Computed values

orthorhombic CrRhNi2 (#22)
functional: GGA-PBEsol
density of states within about 0.4 eV of the Fermi energy: 1.238 states/eV per atom
maximum spin magnetic moment on a single atom: 1.353 μ_B

tetragonal CrPd6Ga (#123), Pt_Pd defect (next to 4 Cr and 8 Pd), 1 in 24
functional: GGA-PBEsol
lattice parameter along the a axis: 3.852 Å
length of lattice vector c: 7.674 Å
avg. dopant–NN distance (12 neighbors): 2.710 Å
per-atom volume change ΔV/V0: 0.061 %

tetragonal Sr2Ti2AsSbOF2 (#107)
functional: r²SCAN
density of states within about 0.4 eV of the Fermi energy: 0.353 states/eV per atom

chalcopyrite CdGeAs2 (I-42d), Cr substituting for Ge, 25% Cr
functional: r²SCAN
total spin moment ms of the cell: 2 μ_B
maximum spin magnetic moment on a single atom: 2.728 μ_B

α-B (R-3m), Be substituting for B (6-fold site), 2.08% Be
functional: GGA-PBEsol
remark: doubtful: the moment doesn't fit the electron count, so bands are partly filled on this k-mesh
total spin moment ms of the cell: 0.852 μ_B
maximum spin magnetic moment on a single atom: 0.088 μ_B

NaZn2InS4 (Cm)
functional: GW (G₀W₀@HSE06)
calculated energy band gap: 3.14 eV

orthorhombic Sr12Ag2MgIn (#65)
functional: MACE-MPA-0 (machine-learned potential)
enthalpy of formation: -0.12 eV/atom

Hf4Se, (100) slab, about 8 Å thick, with Zr for the outermost Hf
functional: HSE12s
remark: doubtful: this k-mesh is coarse for a metal
electron work function: 3.15 eV